Simulation summary

| formula | space group | case | method | remark | result |
|---|---|---|---|---|---|
| BiSbTe3 | P2/m | zinc substituting for antimony (ZnSb), an ordered alloy | r2SCAN+rVV10 | - | shortest Zn–Te bond length, q = -1 2.59 Å; off-centre displacement of the Zn atom at charge -1 1.16 Å |
| hexagonal molybdenum ditelluride | - | zinc substituting for molybdenum (ZnMo) | HSE | this charge state isn't settled | shortest Zn–Te bond length, q = -2 2.65 Å; off-centre displacement of the Zn atom at charge -2 0.97 Å; shortest Zn–Te bond length, q = -3 2.74 Å; off-centre displacement of the Zn atom at charge -3 0.12 Å |